| crystal | space group | method | volume [Å³/atom] |
|---|---|---|---|
| Bi3V3O11 | R-3 | r2SCAN meta-GGA | 11.9 |
| NaPt2Si2 | I4/mmm, no. 139 | r2SCAN meta-GGA | 16.8 |
| Ag4ZnAl3 | P-6m2, no. 187 | r2SCAN meta-GGA | 16.2 |
| ErCl3 | Pnnm, no. 58 | r2SCAN+rVV10 | 27.3 |
| CaYOsIr3 | R3m, no. 160 | r2SCAN meta-GGA | 17.8 |
| MgTa3N4 | P-3m1, no. 164 | r2SCAN meta-GGA | 10.4 |
| Ta2CS2 | P3m1 | HSE06+D3 | 14.8 |
| LiZr3TaN6 | C2, no. 5 | r2SCAN meta-GGA | 12.4 |
| LiAl3GeSb2 | Imm2 | r2SCAN meta-GGA | 24.4 |
| Mg2RuPtIn2 | P4_2/nnm, no. 134 | r2SCAN meta-GGA | 20.7 |
| Sc2TiC3 | P-3m1 | r2SCAN meta-GGA | 11.8 |
| Y4ZrIr2Si | I4/mcm | DFT (PBEsol) | 22.9 |